Relaxed structures from a DFT study of interstitial H in amorphous In-W-Zn oxide (In:W:Zn = 3:1:2)

They can include metastable forms and reference structures, such as a clean host or a free molecule. Learned potentials proposed many of the starting structures, and made any amorphous part.

A periodic cell (HIn30O95W10Zn20, charge +1), relaxed in r2SCAN:
156
Lattice="12.8307 0 0 0 12.8307 0 0 0 12.8307" pbc="T T T"
O 12.481 5.246 0.024
O 11.038 2.77 0.077
O 12.224 0.352 0.155
O 2.32 5.252 0.192
In 10.795 11.208 0.24
O 6.882 11.052 0.299
O 0.873 2.833 0.376
O 4.505 2.874 0.4
In 8.959 3.287 0.417
In 7.111 6.348 0.594
O 3.518 8.715 0.592
O 9.223 9.549 0.679
O 11.536 8.44 0.969
In 4.198 4.88 1.054
O 1.041 10.876 1.104
W 12.263 1.886 1.229
W 0.828 4.779 1.29
O 6.66 8.521 1.326
In 2.74 1.848 1.359
O 7.774 1.841 1.435
In 0.818 8.789 1.522
Zn 5.839 2.004 1.635
O 8.898 6.939 1.658
In 8.758 12.808 1.925
O 6.287 4.832 1.983
W 10.215 7.959 2.192
O 10.563 11.699 2.167
O 0.933 1.039 2.256
O 2.383 3.775 2.264
O 12.488 3.716 2.36
O 9.477 3.901 2.406
O 0.854 6.187 2.385
Zn 4.121 8.22 2.37
O 11.145 1.563 2.564
O 4.241 1.243 2.662
O 4.105 6.278 2.655
O 7.454 11.57 2.938
Zn 6.784 9.803 2.979
In 0.609 11.883 2.959
O 2.182 8.461 3.093
O 11.095 6.782 3.234
Zn 10.941 4.659 3.336
O 12.523 9.832 3.258
O 9.584 9.097 3.381
O 4.904 9.505 3.525
O 6.212 2.323 3.634
In 8.31 2.729 3.667
W 6.121 5.338 3.769
Zn 10.797 10.766 3.891
O 9.028 0.736 3.966
Zn 1.71 3.085 3.97
In 2.369 6.557 3.998
O 6.399 7.069 3.997
Zn 3.971 11.021 4.268
O 2.116 11.231 4.267
O 7.6 4.667 4.44
O 12.115 12.382 4.542
W 4.8 1.406 4.559
In 11.143 1.433 4.729
O 5.158 12.501 4.722
O 4.845 4.594 4.756
In 1.112 9.433 4.758
In 7.973 11.873 4.921
O 3.021 1.777 4.982
O 2.059 4.762 4.989
O 7.154 9.736 4.998
O 0.203 2.525 5.112
O 11.482 5.064 5.193
Zn 11.637 7.046 5.187
O 9.618 2.874 5.392
O 0.766 7.418 5.448
In 5.465 8.456 5.378
O 3.751 7.228 5.631
O 9.785 10.86 5.581
O 5.562 1.942 6.096
In 8.742 9.006 6.114
O 4.353 10.161 6.25
In 0.403 4.616 6.279
Zn 1.546 1.733 6.379
O 10.507 8.01 6.357
In 3.723 5.291 6.468
O 0.238 10.046 6.523
Zn 10.173 4.433 6.562
In 12.182 11.897 6.614
O 6.964 7.551 6.728
O 10.861 0.733 6.82
O 7.942 12.756 6.782
In 8.866 1.741 7.043
O 8.539 5.25 7.157
Zn 1.506 7.574 7.335
O 3.596 3.424 7.423
Zn 11.613 9.128 7.46
O 0.705 0.451 7.6
O 5.743 5.166 7.585
O 1.883 5.692 7.584
O 0.722 3.143 7.745
O 11.596 5.47 7.81
In 5.569 3.045 7.895
O 8.077 9.861 7.931
W 7.292 6.224 7.965
W 3.792 10.268 7.957
O 10.215 3.036 8.126
O 2.532 9.034 8.115
In 9.087 11.608 8.133
O 11.103 10.882 8.276
O 3.22 11.905 8.308
In 11.952 1.876 8.35
O 7.484 2.503 8.408
O 12.644 7.824 8.603
O 8.537 7.317 8.949
In 2.293 3.943 8.955
O 5.166 9.907 9.017
Zn 1.981 0.342 9.11
O 5.984 7.096 9.299
W 11.889 6.325 9.353
Zn 8.993 3.697 9.483
In 7.072 8.903 9.491
O 7.542 5.063 9.707
O 8.459 12.784 9.716
O 11.266 0.526 9.885
Zn 11.951 11.421 9.915
O 2.53 2.023 9.951
O 5.337 3.229 10.082
O 0.481 5.586 10.14
O 10.579 4.976 10.212
Zn 7.031 2.11 10.322
O 3.252 5.152 10.323
In 5.368 5.384 10.405
O 12.767 2.747 10.476
H 0.916 2.761 10.549
O 0.881 12.265 10.486
O 10.929 7.415 10.576
O 3.356 7.899 10.62
In 8.984 6.311 10.822
Zn 9.709 0.911 10.921
O 7.933 10.123 10.967
O 5.96 0.778 11.24
Zn 12.656 0.945 11.189
O 8.758 2.571 11.174
In 4.159 1.862 11.299
O 3.288 10.705 11.328
In 2.009 6.473 11.369
In 7.38 12.152 11.379
Zn 11.695 4.046 11.52
O 11.716 10.379 11.505
O 5.718 9.129 11.641
Zn 12.011 8.495 11.773
W 3.963 9.111 11.757
O 7.848 7.729 11.87
O 0.979 8.038 12.333
In 1.77 11.789 12.287
O 5.312 5.949 12.432
O 2.927 0.624 12.548
O 8.469 5.113 12.476
O 9.226 12.606 12.567
W 7.578 9.414 12.79

A periodic cell (HIn30O95W10Zn20, charge +1), relaxed in HSE06:
156
Lattice="12.8307 0 0 0 12.8307 0 0 0 12.8307" pbc="T T T"
O 12.511 5.242 0.036
O 11.042 2.776 0.09
O 12.204 0.372 0.166
O 2.328 5.267 0.203
In 10.73 11.222 0.22
O 6.872 11.024 0.289
O 0.873 2.831 0.382
O 4.504 2.887 0.399
In 8.966 3.286 0.421
In 7.121 6.331 0.58
O 3.515 8.723 0.601
O 9.213 9.539 0.627
In 4.203 4.891 1.046
O 11.539 8.434 0.984
O 1.112 10.91 1.111
W 12.264 1.892 1.233
W 0.844 4.763 1.298
O 6.68 8.516 1.321
O 7.768 1.848 1.422
In 2.749 1.855 1.356
In 0.824 8.843 1.502
O 8.907 6.932 1.633
Zn 5.835 2.02 1.651
In 8.714 12.816 1.923
O 6.275 4.848 1.983
O 10.496 11.707 2.135
O 0.947 1.038 2.236
W 10.219 7.938 2.178
O 12.487 3.709 2.349
O 2.383 3.765 2.254
O 9.479 3.877 2.415
O 0.86 6.133 2.412
Zn 4.097 8.217 2.387
O 11.18 1.558 2.574
O 4.235 1.28 2.677
O 4.103 6.268 2.664
Zn 6.776 9.812 2.99
O 7.428 11.59 2.959
In 0.656 11.905 2.969
O 2.147 8.445 3.079
O 11.081 6.777 3.237
O 12.544 9.881 3.224
Zn 10.949 4.657 3.333
O 9.594 9.091 3.332
O 4.903 9.487 3.543
O 6.226 2.291 3.657
In 8.31 2.728 3.675
W 6.105 5.343 3.765
Zn 10.812 10.787 3.845
O 9.034 0.745 3.952
Zn 1.728 3.095 3.978
In 2.362 6.563 4.006
O 6.397 7.058 4.013
Zn 3.976 11.005 4.286
O 2.12 11.207 4.273
O 7.575 4.661 4.417
O 12.135 12.4 4.532
W 4.794 1.414 4.571
In 11.149 1.438 4.727
In 1.082 9.438 4.744
O 5.116 12.519 4.73
O 4.846 4.59 4.751
In 8.021 11.871 4.915
O 3.019 1.784 4.986
O 2.054 4.775 4.992
O 7.167 9.724 5.002
O 0.203 2.531 5.112
O 11.497 5.058 5.21
Zn 11.634 7.036 5.202
O 9.612 2.862 5.397
O 0.767 7.443 5.445
In 5.479 8.446 5.386
O 9.801 10.847 5.534
O 3.767 7.214 5.62
O 5.533 1.937 6.109
In 8.75 9.018 6.11
In 0.411 4.596 6.284
O 10.5 8.025 6.35
O 4.379 10.146 6.274
Zn 1.521 1.709 6.367
In 3.72 5.291 6.458
O 0.209 10.066 6.497
Zn 10.171 4.427 6.564
In 12.167 11.907 6.602
O 10.888 0.756 6.805
O 6.955 7.551 6.756
O 7.999 12.744 6.775
In 8.885 1.736 7.048
O 8.541 5.272 7.146
Zn 1.496 7.564 7.34
O 3.623 3.458 7.439
Zn 11.607 9.144 7.458
O 0.699 0.441 7.607
O 5.764 5.167 7.578
O 1.877 5.681 7.572
O 0.727 3.137 7.751
O 11.594 5.473 7.833
In 5.586 3.06 7.893
O 8.086 9.851 7.926
W 7.298 6.218 7.969
W 3.801 10.257 7.965
O 10.222 3.026 8.128
O 2.54 9.036 8.104
In 9.066 11.594 8.168
O 11.087 10.906 8.273
O 3.231 11.885 8.314
In 11.958 1.874 8.355
O 7.486 2.488 8.393
O 12.625 7.825 8.603
In 2.306 3.941 8.95
O 8.528 7.313 8.959
O 5.161 9.891 9.026
Zn 1.987 0.334 9.113
O 5.986 7.08 9.306
W 11.883 6.333 9.359
Zn 9.01 3.692 9.494
In 7.07 8.886 9.467
O 7.555 5.061 9.691
O 8.44 12.761 9.732
O 11.263 0.541 9.893
O 2.548 2.028 9.946
Zn 11.945 11.433 9.922
O 5.342 3.243 10.077
O 0.473 5.62 10.147
O 10.59 4.986 10.228
Zn 7.031 2.106 10.312
O 3.238 5.164 10.319
In 5.353 5.387 10.4
H 0.94 2.732 10.533
O 12.794 2.741 10.473
O 0.887 12.271 10.508
O 10.925 7.414 10.573
O 3.332 7.906 10.65
In 8.981 6.303 10.818
Zn 9.687 0.9 10.921
O 7.877 10.111 10.95
O 5.947 0.77 11.21
Zn 12.652 0.947 11.198
O 8.753 2.569 11.175
In 4.17 1.878 11.294
In 1.995 6.472 11.385
O 3.31 10.706 11.351
In 7.345 12.137 11.379
Zn 11.728 4.045 11.524
O 11.682 10.395 11.515
O 5.7 9.094 11.67
Zn 11.999 8.51 11.778
W 3.956 9.108 11.774
O 7.845 7.716 11.865
O 0.969 8.048 12.343
In 1.809 11.813 12.288
O 5.332 5.924 12.426
O 2.946 0.647 12.546
O 8.478 5.103 12.473
O 9.177 12.605 12.56
W 7.565 9.394 12.776

A periodic cell (HIn30O95W10Zn20, charge -1), relaxed in r2SCAN:
156
Lattice="12.8307 0 0 0 12.8307 0 0 0 12.8307" pbc="T T T"
O 12.343 0.327 0.149
O 11.029 2.776 0.086
O 2.32 5.256 0.174
O 0.864 2.815 0.275
O 4.344 2.915 0.347
O 6.943 11.205 0.296
In 10.958 11.181 0.299
In 8.954 3.344 0.424
O 9.293 9.642 0.485
In 7.063 6.461 0.562
O 3.423 8.663 0.731
O 11.607 8.48 0.916
W 12.259 1.836 1.142
In 4.178 4.864 1.081
Zn 5.886 1.661 1.163
O 0.985 10.829 1.152
W 0.809 4.798 1.257
O 6.785 8.596 1.301
In 2.762 1.789 1.386
O 9.035 6.955 1.441
O 7.829 1.875 1.536
In 0.902 8.722 1.564
O 6.297 4.893 1.969
In 8.948 12.815 1.985
W 10.293 7.95 2.123
O 2.361 3.785 2.209
O 0.945 1.082 2.279
O 12.512 3.744 2.329
O 0.863 6.272 2.287
O 10.827 11.651 2.254
O 9.5 3.959 2.393
O 4.423 1.21 2.498
O 11.134 1.539 2.498
Zn 4.18 8.209 2.452
O 4.129 6.266 2.69
In 0.516 11.883 2.937
Zn 6.951 9.773 3.048
O 7.686 11.514 2.998
O 11.096 6.791 3.235
O 2.249 8.468 3.189
O 9.516 9.094 3.215
Zn 10.97 4.657 3.344
O 12.514 9.649 3.31
O 5.035 9.49 3.541
In 8.326 2.727 3.611
W 6.114 5.349 3.761
O 6.284 2.219 3.866
Zn 1.758 3.068 3.917
Zn 10.838 10.603 3.885
O 9.104 0.742 4.022
In 2.376 6.559 4.031
O 6.446 7.074 4.032
Zn 3.95 10.955 4.188
O 2.103 11.213 4.187
O 7.591 4.646 4.397
W 4.841 1.326 4.536
O 5.172 12.406 4.593
O 12.187 12.413 4.58
In 11.184 1.452 4.68
O 4.859 4.554 4.74
O 3.011 1.733 4.802
In 1.114 9.454 4.818
O 0.202 2.562 5.006
O 2.081 4.749 4.964
In 8.123 11.863 5.008
O 7.249 9.753 5.112
O 11.511 5.098 5.189
Zn 11.635 7.082 5.217
O 9.645 2.93 5.337
In 5.542 8.444 5.421
O 0.772 7.41 5.469
O 3.826 7.172 5.645
O 9.945 10.824 5.572
Zn 1.381 1.587 6.246
O 5.333 1.674 6.237
In 0.413 4.552 6.242
O 4.271 10.072 6.191
O 10.534 8.031 6.428
In 8.793 9.096 6.36
In 3.722 5.245 6.483
Zn 10.211 4.443 6.563
O 0.218 10.059 6.566
In 11.959 11.833 6.608
O 10.916 0.846 6.759
O 6.977 7.628 6.867
O 8.107 12.723 6.898
In 8.944 1.774 6.997
O 8.591 5.329 7.087
Zn 1.419 7.488 7.37
O 0.64 0.354 7.54
O 3.622 3.456 7.514
O 5.83 5.094 7.485
O 0.699 3.033 7.64
O 1.844 5.621 7.575
Zn 11.644 9.131 7.584
O 11.606 5.503 7.828
In 5.581 2.952 7.899
W 3.769 10.13 7.919
W 7.302 6.157 7.975
O 10.227 3.096 8.115
O 2.518 8.897 8.132
O 8.137 10.007 8.118
O 3.215 11.76 8.305
O 7.52 2.464 8.381
O 11.047 10.838 8.368
In 11.9 1.815 8.505
In 9.032 11.809 8.601
O 12.653 7.82 8.682
O 5.179 9.762 8.915
Zn 1.964 0.228 8.952
In 2.139 3.825 8.963
O 8.562 7.322 8.977
O 5.959 7 9.312
W 11.864 6.302 9.4
Zn 9.002 3.646 9.507
In 7.073 8.816 9.491
O 10.614 0.336 9.611
O 7.581 5.048 9.652
O 2.643 1.893 9.865
Zn 11.894 11.673 9.927
O 7.89 0.054 10.072
O 5.444 3.128 10.086
O 0.483 5.559 10.129
O 10.558 5.037 10.241
O 12.672 2.711 10.276
O 3.239 5.006 10.295
Zn 7.099 1.969 10.418
In 5.351 5.308 10.426
H 4.811 12.014 10.392
O 0.737 12.58 10.389
O 10.956 7.468 10.637
O 3.472 7.798 10.7
In 8.97 6.375 10.856
O 7.76 10.194 10.916
Zn 9.504 0.757 11.162
Zn 1.105 1.665 11.239
O 8.8 2.595 11.215
In 6.363 11.98 11.161
In 4.171 1.89 11.313
In 2.042 6.397 11.318
Zn 11.727 3.895 11.414
O 2.863 10.566 11.383
O 12.079 10.52 11.557
Zn 12.15 8.56 11.705
O 7.683 7.817 11.779
O 5.475 9.459 11.802
W 3.754 9.106 11.871
O 5.988 1.093 12.024
In 1.296 11.752 12.191
O 1.097 8.047 12.294
O 2.562 0.711 12.4
O 8.348 5.141 12.436
O 5.271 5.93 12.431
W 7.602 9.583 12.729
O 12.481 5.194 12.786
O 9.512 12.629 12.801

A periodic cell (HIn30O95W10Zn20, charge -1), relaxed in HSE06:
156
Lattice="12.8307 0 0 0 12.8307 0 0 0 12.8307" pbc="T T T"
O 11.031 2.766 0.108
O 12.352 0.337 0.17
O 2.327 5.269 0.186
O 0.865 2.81 0.278
O 4.346 2.926 0.336
O 6.952 11.19 0.265
In 10.912 11.228 0.287
In 8.959 3.337 0.429
O 9.282 9.643 0.43
In 7.076 6.447 0.547
O 3.421 8.675 0.738
O 11.6 8.462 0.947
Zn 5.879 1.668 1.14
In 4.184 4.873 1.069
W 12.266 1.842 1.153
O 1.047 10.874 1.175
W 0.826 4.774 1.264
O 6.8 8.599 1.29
In 2.78 1.791 1.379
O 7.814 1.883 1.525
O 9.029 6.952 1.458
In 0.894 8.784 1.555
O 6.285 4.916 1.964
In 8.879 12.804 1.967
W 10.292 7.927 2.134
O 2.366 3.769 2.195
O 10.707 11.653 2.226
O 0.98 1.081 2.275
O 12.521 3.72 2.324
O 0.862 6.205 2.32
O 9.509 3.922 2.401
O 4.432 1.238 2.503
O 11.188 1.525 2.517
Zn 4.153 8.199 2.465
O 4.123 6.251 2.696
Zn 6.933 9.776 3.049
O 7.626 11.537 3.014
In 0.608 11.912 2.971
O 2.211 8.445 3.172
O 9.538 9.09 3.199
Zn 10.981 4.645 3.344
O 11.085 6.781 3.253
O 12.546 9.719 3.284
In 8.324 2.715 3.612
O 5.028 9.46 3.561
W 6.103 5.349 3.753
O 6.299 2.195 3.898
Zn 1.753 3.062 3.912
Zn 10.861 10.649 3.859
O 9.106 0.741 3.994
In 2.363 6.554 4.029
O 6.444 7.056 4.048
Zn 3.976 10.939 4.222
O 2.128 11.183 4.223
O 7.573 4.637 4.364
W 4.839 1.337 4.544
O 5.146 12.428 4.602
O 12.197 12.409 4.563
In 11.177 1.438 4.68
O 4.864 4.548 4.732
O 3.014 1.738 4.796
In 1.095 9.446 4.81
O 0.197 2.553 5.013
O 2.072 4.749 4.959
In 8.147 11.866 4.995
O 7.257 9.738 5.11
O 11.521 5.08 5.208
Zn 11.627 7.062 5.242
O 9.63 2.908 5.341
In 5.557 8.425 5.429
O 0.77 7.423 5.468
O 9.945 10.829 5.547
O 3.833 7.157 5.629
Zn 1.371 1.583 6.249
O 5.303 1.683 6.242
In 0.421 4.531 6.242
O 4.31 10.059 6.216
In 8.802 9.112 6.342
O 10.527 8.049 6.423
In 3.717 5.243 6.459
O 0.203 10.07 6.543
Zn 10.199 4.434 6.561
In 11.972 11.844 6.605
O 10.933 0.848 6.75
O 6.966 7.629 6.896
O 8.142 12.721 6.882
In 8.952 1.77 7.004
O 8.583 5.347 7.074
Zn 1.414 7.48 7.374
O 3.644 3.488 7.519
O 5.845 5.099 7.478
O 0.643 0.355 7.551
O 1.84 5.612 7.556
Zn 11.644 9.144 7.58
O 0.707 3.038 7.653
In 5.593 2.968 7.889
O 11.591 5.513 7.852
W 3.78 10.124 7.924
W 7.306 6.149 7.98
O 10.227 3.084 8.111
O 2.526 8.906 8.113
O 8.158 10.008 8.101
O 3.232 11.748 8.306
O 7.513 2.453 8.37
O 11.055 10.857 8.359
In 11.901 1.818 8.505
In 9.042 11.806 8.587
O 12.643 7.82 8.681
In 2.162 3.837 8.949
O 5.171 9.741 8.922
Zn 1.97 0.216 8.964
O 8.555 7.318 8.984
O 5.965 6.986 9.32
W 11.859 6.313 9.407
In 7.079 8.811 9.445
Zn 9.018 3.648 9.513
O 10.617 0.334 9.598
O 7.598 5.05 9.634
O 2.642 1.909 9.867
Zn 11.896 11.675 9.94
O 7.896 0.037 10.052
O 5.433 3.155 10.071
O 0.474 5.589 10.138
O 12.644 2.692 10.28
O 3.212 5.027 10.298
O 10.563 5.049 10.256
Zn 7.093 1.976 10.406
In 5.318 5.323 10.417
H 4.833 11.953 10.383
O 0.751 12.566 10.407
O 10.954 7.471 10.632
O 3.438 7.808 10.732
In 8.965 6.369 10.851
O 7.725 10.158 10.893
Zn 9.494 0.768 11.136
In 6.378 11.978 11.146
Zn 1.102 1.669 11.231
O 8.788 2.601 11.215
In 4.168 1.918 11.303
In 2.018 6.407 11.344
Zn 11.733 3.895 11.425
O 2.873 10.576 11.419
O 12.052 10.536 11.59
Zn 12.124 8.576 11.728
O 7.694 7.797 11.79
O 5.465 9.428 11.827
W 3.75 9.113 11.889
O 5.968 1.093 11.984
In 1.317 11.78 12.212
O 1.074 8.056 12.323
O 2.577 0.73 12.397
O 8.379 5.139 12.446
O 5.291 5.906 12.423
W 7.595 9.565 12.708
O 12.505 5.183 12.802
O 9.484 12.669 12.792

A periodic cell (HIn30O95W10Zn20, charge -1), relaxed in r2SCAN:
156
Lattice="12.8307 0 0 0 12.8307 0 0 0 12.8307" pbc="T T T"
W 7.629 9.458 0.001
O 12.256 0.265 0.136
O 2.304 5.229 0.116
O 0.843 2.777 0.219
In 10.826 11.272 0.18
O 4.384 2.745 0.295
In 8.96 3.278 0.368
O 9.38 9.538 0.418
O 7.179 11.194 0.445
In 7.113 6.287 0.688
O 3.395 8.709 0.805
O 11.752 8.56 0.9
W 12.234 1.807 1.092
In 4.115 4.762 1.055
W 0.799 4.785 1.224
O 9.303 6.952 1.196
O 1.158 10.89 1.176
In 2.74 1.751 1.324
O 7.747 1.849 1.472
O 6.842 8.72 1.479
In 0.994 8.799 1.498
Zn 5.809 2.147 1.764
In 8.652 12.738 1.896
W 10.393 7.996 2.044
O 10.449 11.642 2.117
O 0.923 1.062 2.224
O 2.331 3.743 2.156
O 5.8 4.139 2.184
O 12.473 3.731 2.257
O 9.477 3.912 2.335
O 0.89 6.234 2.265
O 11.123 1.541 2.441
H 6.957 6.311 2.394
Zn 4.181 8.135 2.494
O 4.254 1.352 2.699
O 4.131 6.202 2.711
In 0.622 11.898 2.962
Zn 6.85 9.807 3.136
O 7.368 11.631 3.082
O 11.157 6.809 3.175
O 2.197 8.463 3.192
O 9.512 9.061 3.151
O 12.484 9.808 3.247
Zn 10.936 4.678 3.27
In 8.325 2.68 3.596
O 4.943 9.419 3.636
W 5.946 5.2 3.769
Zn 10.765 10.718 3.81
O 9.112 0.718 3.933
Zn 1.713 3.054 3.883
O 6.341 1.913 3.965
In 2.322 6.558 4.032
O 7.486 4.519 4.287
Zn 3.886 10.855 4.294
O 2.065 11.203 4.303
O 6.223 6.869 4.36
O 12.102 12.39 4.483
In 11.132 1.451 4.642
W 4.744 1.298 4.671
In 1.019 9.426 4.78
O 4.943 12.38 4.785
O 2.906 1.756 4.913
O 0.127 2.56 4.949
O 4.789 4.421 4.873
O 2.016 4.74 4.929
In 8.073 11.913 4.984
O 11.425 5.107 5.142
O 7.17 9.722 5.108
Zn 11.556 7.085 5.159
O 9.608 2.927 5.325
O 0.687 7.408 5.447
In 5.472 8.394 5.525
O 9.857 10.832 5.531
O 3.66 7.196 5.708
Zn 1.415 1.675 6.222
In 0.338 4.614 6.19
O 5.227 1.723 6.345
In 8.733 9.056 6.268
O 4.288 10.018 6.347
O 10.495 8.05 6.381
Zn 10.136 4.487 6.53
In 3.607 5.274 6.521
O 0.215 10.072 6.553
In 12.082 11.905 6.559
O 10.876 0.817 6.747
O 8.029 12.789 6.831
In 8.898 1.817 6.99
O 8.532 5.419 7.011
O 6.93 7.731 7.031
Zn 1.388 7.546 7.348
O 0.685 0.404 7.487
O 0.672 3.079 7.54
O 5.762 5.188 7.515
Zn 11.577 9.188 7.503
O 3.509 3.528 7.582
O 1.709 5.66 7.56
O 11.523 5.546 7.826
In 5.471 3.065 7.943
W 7.277 6.158 8.029
O 8.175 10.014 8.039
O 10.206 3.121 8.086
W 3.76 10.112 8.059
O 7.444 2.56 8.29
O 2.493 8.885 8.261
O 11.114 10.932 8.322
O 3.22 11.76 8.35
In 9.159 11.779 8.308
In 11.96 1.918 8.416
O 12.566 7.903 8.633
Zn 2.004 0.286 8.899
In 1.987 3.86 9.026
O 8.577 7.355 9.043
O 5.153 9.8 9.109
W 11.802 6.395 9.374
O 5.99 7.026 9.417
In 7.1 8.878 9.419
Zn 9.072 3.721 9.52
O 7.635 5.066 9.603
O 11.053 0.539 9.677
O 8.336 0.118 9.788
O 2.686 1.903 9.816
Zn 12.007 11.702 9.896
O 5.417 3.262 10.11
O 0.436 5.709 10.11
Zn 7.106 1.958 10.152
O 0.094 2.935 10.177
O 3.16 5.107 10.244
O 10.549 5.062 10.267
O 0.855 12.571 10.377
In 5.258 5.384 10.48
O 10.924 7.514 10.665
O 3.639 7.78 10.849
In 8.954 6.399 10.907
Zn 9.808 1.002 10.978
O 7.784 10.13 10.963
O 8.733 2.596 11.146
O 5.937 0.721 11.157
Zn 1.148 1.66 11.181
In 4.221 1.833 11.242
In 2.031 6.478 11.309
Zn 11.819 3.949 11.368
O 2.967 10.584 11.375
In 7.392 12.167 11.433
O 12.078 10.57 11.55
Zn 12.142 8.605 11.703
O 7.639 7.742 11.941
W 3.845 9.148 11.961
O 5.556 9.495 12.038
O 1.133 8.135 12.229
In 1.346 11.73 12.171
O 2.577 0.68 12.364
O 8.316 5.06 12.401
O 5.31 5.825 12.521
O 9.295 12.682 12.534
O 11.027 2.727 12.785
O 12.481 5.227 12.757

A periodic cell (HIn30O95W10Zn20, charge -1), relaxed in HSE06:
156
Lattice="12.8307 0 0 0 12.8307 0 0 0 12.8307" pbc="T T T"
O 12.261 0.28 0.156
O 0.848 2.771 0.232
O 2.315 5.25 0.151
In 10.801 11.303 0.179
O 4.388 2.732 0.287
In 8.977 3.285 0.386
O 9.367 9.562 0.373
O 7.154 11.196 0.376
In 7.105 6.285 0.646
O 3.401 8.722 0.8
O 11.735 8.547 0.928
In 4.122 4.752 1.045
W 12.242 1.811 1.105
W 0.82 4.754 1.247
O 9.283 6.962 1.218
O 1.176 10.921 1.186
In 2.755 1.74 1.322
O 7.75 1.861 1.472
O 6.863 8.756 1.455
In 0.971 8.852 1.496
Zn 5.81 2.149 1.769
In 8.625 12.751 1.883
O 2.343 3.718 2.148
W 10.387 7.977 2.059
O 10.403 11.653 2.104
O 0.947 1.058 2.225
O 5.775 4.138 2.185
O 12.482 3.706 2.263
O 0.885 6.157 2.322
H 6.88 6.342 2.338
O 9.492 3.879 2.356
O 11.166 1.524 2.46
Zn 4.145 8.123 2.498
O 4.256 1.341 2.7
O 4.121 6.188 2.718
In 0.643 11.922 2.984
O 9.532 9.063 3.14
Zn 6.811 9.824 3.123
O 7.348 11.647 3.066
O 11.139 6.799 3.192
O 2.15 8.436 3.171
O 12.495 9.857 3.233
Zn 10.95 4.671 3.277
In 8.318 2.679 3.612
O 4.918 9.401 3.636
W 5.928 5.21 3.753
Zn 10.768 10.75 3.802
O 9.108 0.724 3.915
Zn 1.699 3.046 3.881
O 6.332 1.914 3.974
In 2.312 6.555 4.043
O 7.467 4.526 4.239
O 6.237 6.872 4.32
Zn 3.893 10.852 4.309
O 2.065 11.178 4.303
O 12.107 12.4 4.5
W 4.739 1.3 4.666
In 11.117 1.443 4.66
In 0.994 9.429 4.768
O 4.93 12.393 4.79
O 2.908 1.757 4.901
O 4.801 4.447 4.88
O 2.009 4.737 4.931
O 0.114 2.55 4.959
In 8.076 11.919 4.951
O 7.152 9.697 5.085
O 11.434 5.094 5.169
Zn 11.552 7.071 5.184
O 9.584 2.897 5.351
O 0.686 7.43 5.446
In 5.479 8.364 5.51
O 9.814 10.825 5.507
O 3.672 7.168 5.691
Zn 1.417 1.675 6.218
In 0.345 4.597 6.192
In 8.711 9.035 6.219
O 5.196 1.737 6.332
O 4.309 9.99 6.346
O 10.48 8.075 6.364
Zn 10.124 4.471 6.533
In 3.592 5.265 6.516
O 0.185 10.091 6.526
In 12.121 11.938 6.579
O 10.889 0.82 6.773
O 8.037 12.785 6.794
In 8.897 1.802 7.029
O 8.517 5.418 6.986
O 6.917 7.692 7.03
Zn 1.36 7.538 7.359
O 0.718 0.408 7.496
O 0.679 3.08 7.542
O 5.776 5.166 7.529
O 1.694 5.654 7.547
Zn 11.551 9.224 7.491
O 3.518 3.554 7.609
In 5.468 3.058 7.943
O 11.492 5.564 7.862
W 7.284 6.128 8.03
O 8.155 9.964 7.997
W 3.773 10.091 8.044
O 10.213 3.109 8.094
O 2.489 8.896 8.235
In 9.122 11.714 8.237
O 7.414 2.511 8.291
O 11.106 10.985 8.321
O 3.261 11.739 8.332
In 11.981 1.941 8.423
O 12.535 7.925 8.62
Zn 2.041 0.259 8.909
In 1.99 3.849 9.041
O 8.563 7.342 9.042
O 5.148 9.756 9.094
W 11.787 6.429 9.382
O 6 6.982 9.43
In 7.094 8.848 9.397
Zn 9.153 3.733 9.562
O 7.695 5.045 9.572
O 8.449 0.065 9.757
O 11.212 0.652 9.808
O 2.72 1.885 9.819
Zn 12.005 11.734 9.92
O 5.4 3.288 10.111
O 0.42 5.782 10.118
Zn 7.104 2.053 10.188
O 0.173 2.994 10.179
O 3.108 5.119 10.265
O 10.575 5.078 10.309
O 0.906 12.534 10.39
In 5.183 5.394 10.47
O 10.903 7.535 10.656
In 8.945 6.393 10.899
O 3.594 7.777 10.865
O 7.746 10.117 10.926
Zn 9.82 1.003 10.975
O 5.971 0.727 11.101
Zn 1.157 1.642 11.16
In 4.243 1.816 11.242
O 8.744 2.6 11.161
Zn 11.868 3.959 11.388
In 1.995 6.485 11.354
O 2.995 10.587 11.401
In 7.419 12.166 11.367
O 12.046 10.589 11.569
Zn 12.112 8.63 11.722
O 7.65 7.739 11.938
W 3.847 9.139 11.964
O 5.554 9.445 12.027
In 1.383 11.74 12.19
O 1.104 8.147 12.261
O 2.599 0.681 12.37
O 8.341 5.062 12.412
O 5.308 5.796 12.503
O 9.273 12.691 12.53
O 11.04 2.734 12.81
O 12.521 5.227 12.786
W 7.625 9.469 12.805
